Task: estimate the HSE06 hybrid DFT result for $\mathrm{Ag_{Si}}$ in α-quartz SiO$_{2}$ (total magnetization (μB): 1 for q = -2, 0 for q = -3, metastable minimum for q = -3) (remark: an unsure charge correction; one vibration describes it poorly; such values missed their lab check).
Answer: Huang–Rhys S of the final charge state -2 after a vertical transition at the geometry of charge state -3 70, ħω_eff, charge state q = -2, along the -2/-3 configuration coordinate 21 meV, Huang–Rhys S of the final charge state -3 after a vertical transition at the geometry of charge state -2 40 and ħω_eff, charge state q = -3, along the -2/-3 configuration coordinate 31 meV